Calculated properties

Cs2S (P63/mmc, hexagonal) | PET-MAD-S 1.6 (machine-learned potential) | C44 10.70 GPa